DFT results

At the r2SCAN meta-GGA level, silicon carbide in P6₃/mmc shows a density of states within about 0.2 eV of the Fermi energy of 0.073 states/eV per atom and a relative energy vs. the R3m polymorph of 860.5 meV per atom. According to DFT (PBE), FeNi₅ in P-3m1 (-1.2% uniaxial strain parallel to [0001]) has a density of states within about 0.2 eV of the Fermi energy of 1.376 states/eV per atom, a spin polarization near the Fermi level of -74.77 %, a largest on-site spin moment of 2.517 Bohr magnetons, an E_strain of 1.673 meV per atom and a uniaxial stress σ (positive in tension) of -3.877 GPa. At the DFT (PBE) level, AgAlLi₂ in Fm-3m shows a density of states within about 0.2 eV of the Fermi energy of 0.288 states/eV per atom and an avg. Fermi velocity vF of 10.71 10⁵ m/s. At the DFT (PBEsol) level, ordered In₀.₅Ga₀.₅Bi in P3m1 shows a density of states within about 0.2 eV of the Fermi energy of 0.097 states/eV per atom, a VRH shear modulus G of 16.92 GPa, a Young's modulus E in the Hill approximation of 44.26 GPa, a C11 of 61.44 GPa, a C12 of 29.41 GPa and a C13 of 22.02 GPa. According to DFT-LDA, fluorite-type cobalt disilicide ([001], [110] shear strain component = +1.5%) has a density of states within about 0.2 eV of the Fermi energy of 0.335 states/eV per atom, an avg. Fermi velocity vF of 7.543 10⁵ m/s, an E_strain of 0.903 meV per atom and a σ_shear of 1.513 GPa. At the DFT (PBEsol) level, K2OsF5Br in I4mm shows a density of states within about 0.2 eV of the Fermi energy of 0.628 states/eV per atom, a spin polarization near the Fermi level of -100 % and a largest on-site spin moment of 1.550 Bohr magnetons. At the r2SCAN meta-GGA level, CoGeNi₃Si₃ in Pm (under biaxial strain of +3% in the (010) plane, other dimensions fixed) shows a density of states within about 0.2 eV of the Fermi energy of 0.298 states/eV per atom, an E_strain of 24.01 meV per atom and an average of the two in-plane principal stresses (tension taken as positive) of 9.889 GPa. According to DFT (PBE), Ag2InSn in Cmmm (remark: doubtful) has a density of states within about 0.2 eV of the Fermi energy of 0.316 states/eV per atom. According to DFT (PBE), Ca₂O₆SbTi in P4/mmm has a density of states within about 0.2 eV of the Fermi energy of 0.115 states/eV per atom. According to revPBE, Mo₆TaTi in P4/mmm has a density of states within about 0.2 eV of the Fermi energy of 0.581 states/eV per atom. At the LDA (VWN) level, 1T-titanium diselenide shows a density of states within about 0.2 eV of the Fermi energy of 0.329 states/eV per atom and an avg. Fermi velocity vF of 4.254 10⁵ m/s. At the DFT (PBE) level, Co₂NiPtSi₄ in Pm (-1% biaxial strain parallel to (001)) shows a density of states within about 0.2 eV of the Fermi energy of 0.309 states/eV per atom, an E_strain of 2.539 meV per atom and an average of the two in-plane principal stresses (tension taken as positive) of -3.278 GPa.